At the r²SCAN level, NaInPbO4 (space group I-4) shows an effective mass of electrons of 0.41 m₀.
According to HSE, NaO2Cl (space group #15) (ε_[001] = +0.5%, uniaxial) has a calculated E_g of 4.29 eV.
At the HSE level, AuK5O2Se (space group #123) shows a softest optical mode frequency at q = 0 (negative if unstable) of 58.66 cm^-1.
According to LC-ωPBE, CdLi2I4 (space group #12) has a calculated minimum vertical band gap of 8.308 eV, a Voigt–Reuss–Hill shear modulus of 6.97 GPa, a Hill Young's modulus E_H of 18.25 GPa, a Poisson's ratio (Voigt–Reuss–Hill average) of 0.309, a longitudinal wave speed c_L in a polycrystal of 2.367 km s⁻¹ and a transverse acoustic velocity v_T in polycrystalline form of 1.244 km s⁻¹.
At the HSE level, AuRb2H5 (space group #107) ((001)-plane biaxial strain: +2.4%) shows a mean atomic volume of 20.8 Å^3/atom.
At the HSE12s level, ordered Sc0.75Ga0.25N (space group #65) (at the lattice parameters of Sc3InN4) shows a calculated E_g of 1.85 eV.
According to PET-OMat-S (machine-learned potential), PtMg2SrGe (space group #107) has a mean atomic volume of 23.0 Å^3/atom.
At the r²SCAN0 level, TiZrMg2O6 (space group #12) shows a calculated E_g of 4.94 eV.
According to GGA-PBEsol, Ta3NaLi2O9 (space group #164) has a softest optical mode frequency at q = 0 (negative if unstable) of -118.2 cm^-1, a mean electronic dielectric constant ε_∞ of 5.106, a directionally averaged long-wavelength refractive index of 2.260 and a linear birefringence (e-ray index minus o-ray index) of -0.011.
According to GGA-PBEsol, ordered Hf0.5Zr0.5Au (space group #99) (remark: without LO-TO splitting) has a highest Γ-point phonon frequency of 200 cm^-1.
At the HSE03+SOC level, AgLi2SO4F (space group #111) shows a hole eff. mass (directional harmonic avg.) of 1.331 m₀ and a highest zone-center phonon frequency of the computed cell of 1129 cm^-1.
According to GW (G₀W₀@LDA), MgCa2Se3 (space group #164) has a calculated minimum vertical band gap of 3.742 eV.
According to r²SCAN, Cu6Zn2MgBa3 (space group #12) has a calculated E_g of 0.00 eV.
At the PET-MAD-S 1.6 (machine-learned potential) level, Ga3PdPt2Mg3 (space group #189) shows a C44 of 46.24 GPa, a Poisson's ratio (Voigt–Reuss–Hill average) of 0.385, a longitudinal wave speed c_L in a polycrystal of 4.009 km s⁻¹, a transverse acoustic velocity v_T in polycrystalline form of 1.735 km s⁻¹ and a Θ_D (elastic) of 227.4 K.
According to optB86b-vdW, GaZnIr2 (space group #123) has a formation energy per atom of -0.33 eV per atom.
According to PET-MAD-S 1.6 (machine-learned potential), Au2YSi2 (space group #139) (remark: without LO-TO splitting) has a highest Γ-point phonon frequency of 488 cm^-1.